Computed values

AsSBr (Ama2)
functional: optB86b-vdW
magnetic moment: 0.00 μB per atom